Computed values

Within r2SCAN+rVV10, (3-dimethylaminopropyl)dimethylindium adsorbed on fluorinated bixbyite In2O3(111), with 10.1 F per nm² (coverage 0.56 per nm², intact) (remark: partly dissociated, with a bond stretched by over 18%; one of several forms of this termination; a bond of the surface opens) is found to have a sum of the net atomic Bader charges over the adsorbate of 0.63 e and a VL shift upon adsorption of -0.92 eV.
the conversion of adsorbed CH$_{2}$CHCHCH$_{2}$ and adsorbed oxygen into adsorbed CH$_{2}$CHCCH$_{2}$ and adsorbed OH on Ir(111) was studied in r2SCAN+rVV10//rev-vdW-DF2 (remark: not checked against measurements), where its reaction energy for separately adsorbed reactants and products equals -0.13 eV.
Within scalar-relativistic ωB97M-V, a neutral Mg atom interacting with a neutral I atom in vacuum (lowest electronic state found, relative to the separate atoms) (remark: not checked against measurements) is found to have an E$_{int}$ at R = 0.2 Å of 11144.5 eV, an E$_{int}$ at R = 0.25 Å of 6878.2 eV, an E$_{int}$ at R = 0.3 Å of 4583.0 eV, an E$_{int}$ at R = 0.35 Å of 3194.4 eV, an E$_{int}$ at R = 0.4 Å of 2262.5 eV and an E$_{int}$ at R = 0.45 Å of 1637.3 eV.
Within DD-RSH-CAM, $\mathrm{As_{Mo}}$ in molybdenite (molybdenum disulphide) (No. 194) (remark: this method missed its lab check) is found to have a highest stable charge state of 0.00 e.
Within harmonic transition-state theory on r2SCAN+rVV10//rev-vdW-DF2, the reaction H2* + F* → HF* + H* on Si/Ti-terminated C54-TiSi2(131) (axes a < b < c) (remark: the same calculation in rev-vdW-DF2 missed its lab check on barriers) is found to have a log10 of the forward rate constant in s⁻¹ at 200 °C, per site at unit coverages of -4.0, a log10 of the forward rate constant in s⁻¹ at 300 °C, per site at unit coverages of -1.3, a log10 of the forward rate constant in s⁻¹ at 400 °C, per site at unit coverages of 0.6 and a log10 of the reverse reaction rate per site in s⁻¹ at unit coverages and 300 °C of 11.3.
a neutral Te atom interacting with a neutral Lu atom in vacuum (lowest electronic state found, relative to the separate atoms) was studied in scalar-relativistic ωB97M-V (remark: not checked against measurements), where its E$_{int}$ at R = 0.4 Å equals 8122.1 eV, its E$_{int}$ at R = 0.45 Å equals 5579.9 eV, its E$_{int}$ at R = 0.5 Å equals 3953.0 eV, its E$_{int}$ at R = 0.6 Å equals 2141.8 eV, its E$_{int}$ at R = 0.7 Å equals 1224.0 eV and its E$_{int}$ at R = 0.8 Å equals 721.2 eV.
H interstitial in an amorphous In-Ga mixed oxide (In:Ga = 3:1 by moles of metal) (180-atom sample no. 8, Fermi level at the conduction band minimum, against ½H2) was studied in HSE06 (relaxed in HSE06) (remark: a learned potential made the glass; the activation energy is too high, to judge by measurements), where its formation plus migration energy for long-range diffusion, from the lowest-energy site, charge state +1 equals -0.07 eV.
Within r2SCAN on r2SCAN+rVV10 geometries, an O atom (bonded to Ru, and to 3 Ru of the surface) of intact adsorbed RuO4 on adsorbate-free Ru (0001) facet (coverage 0.99 per nm²) (remark: partly dissociated, with a bond stretched by over 18%; at best metastable, as a reacted form is lower) is found to have a Q$_{Bader}$ of O (ground state) of -0.91 e, an O Bader charge (core-hole state, incl. hole charge) of -0.68 e and an adsorbate's uptake of Bader electrons in response to core ionisation (overstates the charge transfer) of 0.84.